harmonic transition-state theory on rev-vdW-DF2 predicts that the reaction TiHCpCl2* → TiCpCl2* + H* on Al-terminated γ-TiAl(110) (remark: this method missed its lab check on barriers; no saddle was found on the path) has a log10 of the forward rate coefficient in s⁻¹ at 200 °C of 13.0, a log10 of the forward rate coefficient in s⁻¹ at 300 °C of 13.1, a log10 of the forward rate coefficient in s⁻¹ at 400 °C of 13.1 and a log10 k_b (s⁻¹ per site, unit coverages) at 300 °C of 10.9.
r2SCAN+rVV10 in VASP predicts that Ti(OiPr)4 adsorbed on fluorinated α-Al2O3(0001), with 15.3 bridging F per nm² (coverage 0.73 per nm², intact) (remark: not checked against measurements) has a binding energy to the surface (negative if bound) of -0.83 eV.